Calculated properties

ThSiO4 [I41/amd] by HSE06 → calculated bandgap 6.9 eV
Bi2O3 [P62] by DD-r²SCANH with spin-orbit coupling → calculated bandgap 3.6 eV [experimental value: Bi2O3 (α): band gap = 2.85 eV (indirect)]
InAl2TiO6 [P1] by r²SCAN+U → calculated bandgap 1.4 eV
Ca(BrO3)2 [P-3] by r²SCAN+rVV10 → calculated bandgap 5.0 eV
Cr5B4 [Pmmn] by r2SCAN → calculated bandgap 0.0 eV
zinc-blende GdO by r2SCAN → calculated bandgap 0.3 eV
Lu2B4O9 [Pc] by HSE06 → calculated bandgap 6.9 eV
sulvanite Cu3NbTe4 by HSE06 → calculated bandgap 1.5 eV
Mn5GaSe8 [F-43m] by r2SCAN → calculated bandgap 0.0 eV
InCrO2 [R-3m] by r²SCAN+U → calculated bandgap 0.0 eV
SrRhN2 [P4/mmm] by r2SCAN → calculated bandgap 0.0 eV
CaMnBeAs2 [P3m1] by HSE06 → calculated bandgap 1.5 eV
MnCrOF2 [P-1] by r²SCAN+U → calculated bandgap 2.3 eV
BaSr2Be6Al3As9 [P63] by r2SCAN → calculated bandgap 0.3 eV
Th3Sb3As [R3c] by HSE06 → calculated bandgap 0.2 eV
LiGaAl2As2Se2 [Pmc21] by HSE06 → calculated bandgap 2.3 eV
Na3SiB3O8 [P-4] by HSE06 → calculated bandgap 7.6 eV
CoBeB [Cc] by r2SCAN → calculated bandgap 0.0 eV
Mg2Sn3O8 [P63mc] by an optimally tuned hybrid with spin-orbit coupling → calculated bandgap 4.9 eV
KAcGe [Pnma] by r2SCAN → calculated bandgap 0.6 eV
Sn2RuSe6 [C2/m] by r²SCAN+rVV10 → calculated bandgap 0.2 eV
Ru3S5F2 [Pc] by r²SCAN+rVV10 → calculated bandgap 0.1 eV
Sn3O5 [C2/c] by r²SCAN+rVV10 → calculated bandgap 1.4 eV
Tl2Sn2TaO5 [Pc] by r2SCAN → calculated bandgap 0.0 eV
Ga2MoO6 [P-31m] by r2SCAN → calculated bandgap 2.1 eV
inverse spinel MgIn2S4 [Imma] by HSE06 → calculated bandgap 2.0 eV
Ag3In(PO4)2 [C2/m] by GW (G₀W₀@r²SCAN) → calculated bandgap 3.6 eV
BaMgAsF [R-3m] by HSE06 → calculated bandgap 2.4 eV
HfSbPS6 [P-1] by r²SCAN+rVV10 → calculated bandgap 2.0 eV
Li2Se [I41md] by HSE06 → calculated bandgap 2.6 eV
La2Mn2ThP2O4 [I4/mmm] by HSE06 → calculated bandgap 1.7 eV
YZr2NbO8 [Fmm2] by r2SCAN → calculated bandgap 4.1 eV